DFT results

| Formula | System | Method | Remark | avg. ICOHP(Ge–Ge) of intact backbonds before modification (lifted surface Ge bound to 2 added H) [eV] | avg. ICOHP, intact back bonds to Ge (modified surface, lifted surface Ge bonded to 2 added H) [eV] |
|---|---|---|---|---|---|
| H-saturated Ge(111) (one H bonded to each top Ge atom) after 2.4 HCl per nm² have been adsorbed | 1.25 nm² supercell | r2SCAN+rVV10 | a rebuilt layer, which a real surface needn't reach; from a provisional projection | -5.28 | -5.34 |